First-principles data

LC-ωPBE-D3(BJ)/SMD//B3LYP-D4 with no outer waters predicts that the aqueous conversion of [In(C6H5N3)(H2O)5]³⁺ (octahedral, singlet, ligand bound by 1 ring N, protonated at ring N) to [In(C6H5N3)(H2O)7]³⁺ (square antiprismatic, singlet, ligand bound by 1 ring N, protonated at ring N) (balanced by liquid water; ligand, in any protonation state: benzotriazole) (remark: not checked against measurements) has a standard Gibbs energy change at 25 °C of 48.5 kJ/mol.